First-principles data

| crystal | space group | method | volume [A^3/atom] |
|---|---|---|---|
| monoclinic La$_2$YO$_3$ | C2/m, #12 | PBEsol | 15 |
| tetragonal Fr$_2$K$_2$OBr$_2$ | I4/mmm, #139 | HSE06 | 38 |
| LuMoO4Cl | P-1 | optB88-vdW | 17 |
| cubic ordered Al$_{0.25}$In$_{0.75}$P | Pm$\bar{3}$m, #221 | LDA | 19 |